Co4GeMn2Si (space group P4/mmm); PBEsol; energy of mixing ΔE_mix (reference states: MnCo2Si and MnCo2Ge, both in space group Fm-3m): 1.048 meV atom⁻¹